Calculated properties

r2SCAN gives an O atom (bonded to 1 Ga and 2 Zn; 3.65 Å from the defect) at an O vacancy (charge 0; the missing O was bonded to 1 In and 2 Ga; nearest metals Ga at 1.5 Å, Ga at 1.7 Å, In at 2.4 Å, In at 3.2 Å and Ga at 3.6 Å) in amorphous InGaZnO4 quenched at 3 K/ps (remark: such values missed their lab check; a learned potential made the glass) a quadrupole coupling C_Q of ¹⁷O of 4.79 MHz and a field-gradient asymmetry η of 0.34.